At the hybrid DFT (HSE06) level, an AgCu4Ni(11-20) slab (P-3m1) (t_film = 7.8 Å) shows a density of states within about 0.2 eV of the Fermi energy of 0.292 states/eV per atom, a spin polarisation of the electronic states near the Fermi level of -3.04 % and a largest single-site spin moment (m_max) of 0.949 Bohr magnetons.

At the DFT (PBEsol) level, Si2TiZr2 (P4/mbm) shows a density of states within about 0.2 eV of the Fermi energy of 0.994 states/eV per atom, a Hill-averaged shear modulus GH of 98.83 GPa, an E_Hill of 242.2 GPa, a C11 of 273.1 GPa, a C12 of 75.90 GPa and a C13 of 101.9 GPa.

At the r2SCAN+D3(BJ) level, a NOY2(11-20) slab (R-3m) (t_film = 10.2 Å) shows a density of states within about 0.2 eV of the Fermi energy of 0.306 states/eV per atom.

At the DFT (r2SCAN) level, the (110) surface of La3NTeSe (P21/m) (11.4 Å film) shows a density of states within about 0.2 eV of the Fermi energy of 0.541 states/eV per atom.

At the DFT (LDA) level, a CuGa2Pd3(110) slab (P4/mmm) (t_film = 4.4 Å) shows a density of states within about 0.2 eV of the Fermi energy of 0.427 states/eV per atom.

At the DFT (PBEsol) level, an Al2Co3W(110) slab (P4/mmm) (t_film = 5.8 Å) shows a density of states within about 0.2 eV of the Fermi energy of 0.907 states/eV per atom.

According to HISS, the (11-20) surface of Hf2CSi (P63/mmc) (8.1 Å film) (remark: doubtful) has a density of states within about 0.2 eV of the Fermi energy of 0.404 states/eV per atom.

At the DFT (PBEsol) level, Y2ScAu (Imm2) shows a density of states within about 0.2 eV of the Fermi energy of 1.037 states/eV per atom and a mean Fermi speed of 2.602 10⁵ m/s.

According to DFT (r2SCAN), the (110) surface of Mg3Y4Ru2 (P2/m) (13.6 Å film) has a density of states within about 0.2 eV of the Fermi energy of 0.729 states/eV per atom.

At the DFT (r2SCAN) level, an AuHfNb(100) slab (P4/nmm) (t_film = 5.1 Å) shows a density of states within about 0.2 eV of the Fermi energy of 0.983 states/eV per atom.

According to DFT (r2SCAN), an AlInPSb(001) slab (P2_1/m) (t_film = 9.7 Å) has a density of states within about 0.2 eV of the Fermi energy of 0.389 states/eV per atom.

At the HSE12s level, an AgFe2Pd6(100) slab (C2/m) (t_film = 8.1 Å) shows a density of states within about 0.2 eV of the Fermi energy of 0.307 states/eV per atom, a spin polarisation of the electronic states near the Fermi level of -17.71 % and a largest single-site spin moment (m_max) of 3.886 Bohr magnetons.

At the DFT (PBEsol) level, a Fe5Pt(11-20) slab (R-3m) (t_film = 7.7 Å) (remark: not the ground state) shows a density of states within about 0.2 eV of the Fermi energy of 1.013 states/eV per atom, a spin polarisation of the electronic states near the Fermi level of -35.30 % and a largest single-site spin moment (m_max) of 2.901 Bohr magnetons.

At the rev-vdW-DF2 level, Ga3LaPt (I4mm) shows a density of states within about 0.2 eV of the Fermi energy of 0.445 states/eV per atom.

According to DFT (LDA), a 2D slab of NbS5TeW2 (Cm) (2 ML) has a density of states within about 0.2 eV of the Fermi energy of 0.372 states/eV per atom.

At the hybrid DFT (HSE06) level, CrP2Ru (Pmc2_1) shows a density of states within about 0.2 eV of the Fermi energy of 0.390 states/eV per atom.

According to r2SCAN+SOC, MoPt5V4 (P4/mmm) has a density of states within about 0.2 eV of the Fermi energy of 0.666 states/eV per atom.

At the DFT (PBEsol) level, an OTi2Zn(001) slab (Cmcm) (t_film = 8.2 Å) shows a density of states within about 0.2 eV of the Fermi energy of 0.689 states/eV per atom.

According to r2SCAN+D3(BJ)-ATM, a hexagonal vanadium diboride(10-11) slab (t_film = 7.8 Å) has a density of states within about 0.2 eV of the Fermi energy of 0.331 states/eV per atom.

According to r2SCAN+rVV10, BiGeTe3 (P2_1/m) has a density of states within about 0.2 eV of the Fermi energy of 0.485 states/eV per atom.

At the DFT (r2SCAN) level, Hf4O (Fdd2) shows a density of states within about 0.2 eV of the Fermi energy of 0.465 states/eV per atom.

According to DFT (PBEsol), an AgAu4Mn(101) slab (P4/mmm) (t_film = 6.3 Å) (remark: not the ground state) has a density of states within about 0.2 eV of the Fermi energy of 0.365 states/eV per atom, a spin polarisation of the electronic states near the Fermi level of -20.80 % and a largest single-site spin moment (m_max) of 4.105 Bohr magnetons.

According to HSE06+D3(BJ), a 2D slab of NbS8SnTi2 (C2) (2 ML) has a density of states within about 0.2 eV of the Fermi energy of 0.258 states/eV per atom.

At the hybrid DFT (HSE06) level, a FeGeNb(010) slab (Pnma) (t_film = 7.6 Å) shows a density of states within about 0.2 eV of the Fermi energy of 0.317 states/eV per atom, a spin polarisation of the electronic states near the Fermi level of -18.39 % and a largest single-site spin moment (m_max) of 3.228 Bohr magnetons.

At the DFT (LDA) level, the (110) surface of NbWGe4 (C2/m) (9.3 Å film) shows a density of states within about 0.2 eV of the Fermi energy of 0.548 states/eV per atom.

According to HISS, Sc4Pt2AuAg (R-3m) has a density of states within about 0.2 eV of the Fermi energy of 0.440 states/eV per atom.

At the hybrid DFT (HSE06) level, the (010) surface of MgSc6Cu5 (Cmmm) (13.8 Å film) shows a density of states within about 0.2 eV of the Fermi energy of 0.573 states/eV per atom.

According to DFT (PBEsol), a CoNi2Ta(100) slab (I-4m2) (t_film = 5.4 Å) has a density of states within about 0.2 eV of the Fermi energy of 1.342 states/eV per atom.

At the optPBE-vdW level, C5Nb2Ta3 (Immm) shows a density of states within about 0.2 eV of the Fermi energy of 0.337 states/eV per atom.

At the hybrid DFT (HSE06) level, a (100) film of Ta4WC5 (about 14 Å thick ({211} on the underlying cubic axes), with V for the outermost Ta) shows a density of states within about 0.2 eV of the Fermi energy of 0.230 states/eV per atom, a spin polarisation of the electronic states near the Fermi level of 8.16 % and a largest single-site spin moment (m_max) of 1.089 Bohr magnetons.

According to EV93, Fe2IrRh6 (C2/m) has a density of states within about 0.2 eV of the Fermi energy of 1.259 states/eV per atom, a spin polarisation of the electronic states near the Fermi level of 21.51 % and a largest single-site spin moment (m_max) of 2.943 Bohr magnetons.

At the HSE06+D3(BJ) level, HfS6TaZr (P312) shows a density of states within about 0.2 eV of the Fermi energy of 0.336 states/eV per atom.